compound & system & functional & remark & reverse reaction barrier with respect to separately adsorbed products [eV] \\
\hline
reaction Si3H8* + F* → SiH3SiH2SiH2* + HF* on Si-terminated PtSi(011) (axes b < a < c) precovered with 5.1 F per nm² & slab area 1.58 × 10⁻¹⁴ cm² per cell & optB88-vdW//rev-vdW-DF2 & the same calculation in rev-vdW-DF2 missed its lab check on clean surfaces' barriers & 1.40 \\
the reaction H2* + F* → HF* + H* on Ir(211) precovered with 14.6 F per nm² & 1.09 nm² cell & rev-vdW-DF2 & this method missed its lab check on clean surfaces' barriers; an adsorbed state may be short-lived; the layer rearranges into a lower form than its reference; the layer has a lower arrangement that the search missed; the layer rearranges into a higher form than its reference, and a lower one may exist; the top lies below the separated reactants or products & 1.56 \\
SiH4* → SiH3* + H*, Ru(0001), 3.1 Me-amd nm⁻² precoverage & 1.59 nm² cell, Me-amd: N,N'-dimethylacetamidinate & optB88-vdW//rev-vdW-DF2 & the same calculation in rev-vdW-DF2 missed its lab check on clean surfaces' barriers & 0.78 \\